DFT results

According to r²SCAN+rVV10, the (041) surface plane of LaGe [Cmcm, orthorhombic] has a workfunction of 2.21 eV. At the GGA-PBEsol level, the (101) surface plane of IrZn4 [I4/m, tetragonal] shows a workfunction of 4.19 eV.